DFT results

1. Ag2Bi2ZrO4Se2 (space group I4/mmm): PBEsol cell volume per atom 16.2 Å³/atom
2. Nb₂In₅ (space group P4/mbm, tetragonal): rev-vdW-DF2 average DOS within approximately ±0.4 eV of the Fermi level 0.451 states/eV per atom